DFT (PBEsol) gives Mg$_2$HgGe (space group Fm$\bar{3}$m) a polycrystalline longitudinal sound velocity of 3.953 km/s, a transverse elastic wave velocity in the polycrystal of 2.242 km/s and a Debye characteristic temperature from elastic data of 274.9 K.

r²SCAN+SOC gives TiAgB (space group Cmcm) a density of states within about 0.2 eV of the Fermi energy of 0.395 states/eV per atom.

r2SCAN meta-GGA gives NaLi$_5$H$_4$At$_2$ (space group C222) a lowest q = 0 optical phonon frequency ν$_{opt}$ (minus sign if imaginary) of -32.60 cm-1, an average high-frequency dielectric constant of 4.248 and a directionally averaged long-wavelength refractive index of 2.061.

PET-OMAD-S (machine-learned potential) gives Hf$_2$ZnGa$_5$ (space group Cmmm) a bulk modulus B of 107 GPa.

rVV10 predicts that Ti$_4$S$_3$Se$_3$Te$_2$ (space group P3m1) has a second-order elastic constant C$_{33}$ of 43.40 GPa, a second-order elastic constant C$_{44}$ of 6.61 GPa and a polycrystalline Poisson's ratio ν (Hill average) of 0.293.

DFT-LDA predicts that BaSr$_3$Ga$_4$Si$_4$ (space group P$\bar{6}$m2) (remark: doubtful: it includes the strain energy of another functional's geometry) has an E$_{form}$ of -0.56 eV/atom.

r²SCAN+D4 gives Cs$_2$Li$_4$PSb (space group Pmm2) (remark: doubtful) an average high-frequency dielectric constant of 5.505 and a directionally averaged long-wavelength refractive index of 2.346.

PET-OMat-S+D3(BJ) (machine-learned potential) predicts that Cu2CdGeTe4 (space group I-42m) (+0.8% uniaxial strain along [001]) has a lowest q = 0 optical phonon frequency ν$_{opt}$ (minus sign if imaginary) of 31.54 cm-1.

DD-r²SCANH gives SO2Cl2 (space group Fdd2) (at 6 GPa) a calculated direct band gap of 7.320 eV.

DFT (PBEsol) gives Si2CN4 (space group Aea2) (-1.2% uniaxial strain along [100]) (remark: without LO-TO splitting) a maximum zone-center phonon frequency (no LO-TO splitting) of 2306 cm-1.

PBEsol+DMFT gives NiZnGa (space group Amm2) a calculated E$_{gap}$ of 0.00 eV.

optB88-vdW gives ZrPt3B (space group Pm-3m) a density of states within about 0.2 eV of the Fermi energy of 0.900 states/eV per atom.